Formula	System	Theory	C(2p) character of the attached electron's orbital in the anion's rearranged structure [%]	O(2p) character of the attached electron's orbital in the anion's rearranged structure [%]	Residual weight of the rearranged anion's excess-electron orbital after projection onto the occupied free-atom shells [%]	rms radius of the added electron's orbital after rearrangement of the anion [Å]
gaseous Ni(vtms)(CO)3	name: tricarbonyl(vinyltrimethylsilane)nickel	ωB97M-V//ωB97X-D3(BJ)	78	7	6	2.4